Simulation summary

crystal & space group & method & result \\
\hline
tantalum diarsenide & No. 12 & r²SCAN & solar energy absorption of an opaque layer 53 %; visible light transmission (VLT) through a 10 nm film 22 %; hyperbolic window width 0.00 eV; interband ε$_{2}$ averaged over 800–2500 nm 15 \\
AgNbS$_{3}$ & No. 63 & r²SCAN & solar energy absorption of an opaque layer 62 %; visible light transmission (VLT) through a 10 nm film 37 %; hyperbolic window width 0.00 eV; interband ε$_{2}$ averaged over 800–2500 nm 3.2 \\
Ag2SnSe3 & Imm2 & r2SCAN+rVV10 & solar energy absorption of an opaque layer 73 %; visible light transmission (VLT) through a 10 nm film 60 %; hyperbolic window width 0.00 eV; interband ε$_{2}$ averaged over 800–2500 nm 4.7 \\
Sr$_{3}$Mn$_{2}$WO$_{9}$ & No. 164 & r2SCAN+U & solar energy absorption of an opaque layer 79 %; visible light transmission (VLT) through a 10 nm film 70 %; hyperbolic window width 0.00 eV; interband ε$_{2}$ averaged over 800–2500 nm 5.9 \\
Ba$_{9}$Sn$_{3}$N$_{2}$ & No. 164 & r²SCAN & solar energy absorption of an opaque layer 60 %; visible light transmission (VLT) through a 10 nm film 31 %; hyperbolic window width 0.00 eV; interband ε$_{2}$ averaged over 800–2500 nm 10 \\
Ru2NbIn & Fm-3m & r²SCAN & solar energy absorption of an opaque layer 43 %; visible light transmission (VLT) through a 10 nm film 11 %; interband ε$_{2}$ averaged over 800–2500 nm 15 \\
zinc monoarsenide & No. 2 & r²SCAN & solar energy absorption of an opaque layer 61 %; visible light transmission (VLT) through a 10 nm film 29 %; hyperbolic window width 0.00 eV; interband ε$_{2}$ averaged over 800–2500 nm 6.7 \\
LiScGe & No. 189 & r²SCAN & solar energy absorption of an opaque layer 49 %; visible light transmission (VLT) through a 10 nm film 20 %; hyperbolic window width 0.00 eV; interband ε$_{2}$ averaged over 800–2500 nm 15 \\
Hf$_{2}$Ir$_{3}$Al$_{9}$ & No. 63 & r²SCAN & solar energy absorption of an opaque layer 48 %; visible light transmission (VLT) through a 10 nm film 17 %; hyperbolic window width 0.00 eV; interband ε$_{2}$ averaged over 800–2500 nm 18 \\
SrMnAsO6 & P312 & r2SCAN+U & solar energy absorption of an opaque layer 82 %; visible light transmission (VLT) through a 10 nm film 93 %; hyperbolic window width 0.00 eV; interband ε$_{2}$ averaged over 800–2500 nm 6.6 \\
Sn$_{3}$Se$_{2}$S & No. 164 & r2SCAN+rVV10 & solar energy absorption of an opaque layer 43 %; visible light transmission (VLT) through a 10 nm film 11 %; hyperbolic window width 0.00 eV; interband ε$_{2}$ averaged over 800–2500 nm 20 \\
antiperovskite Y$_{3}$InC & - & r²SCAN & solar energy absorption of an opaque layer 55 %; visible light transmission (VLT) through a 10 nm film 28 %; interband ε$_{2}$ averaged over 800–2500 nm 16 \\
ZrRhP & Pnma & r²SCAN & solar energy absorption of an opaque layer 47 %; visible light transmission (VLT) through a 10 nm film 20 %; hyperbolic window width 0.00 eV; interband ε$_{2}$ averaged over 800–2500 nm 25 \\
CuScZrSe$_{4}$ & No. 74 & r²SCAN & solar energy absorption of an opaque layer 64 %; visible light transmission (VLT) through a 10 nm film 31 %; hyperbolic window width 0.00 eV; interband ε$_{2}$ averaged over 800–2500 nm 2.8 \\
half-Heusler LiInSn & F-43m & r²SCAN & solar energy absorption of an opaque layer 47 %; visible light transmission (VLT) through a 10 nm film 20 %; interband ε$_{2}$ averaged over 800–2500 nm 20 \\
Ag$_{2}$SnSe$_{2}$ & No. 15 & r2SCAN+rVV10 & solar energy absorption of an opaque layer 53 %; visible light transmission (VLT) through a 10 nm film 21 %; hyperbolic window width 0.00 eV; interband ε$_{2}$ averaged over 800–2500 nm 6.8 \\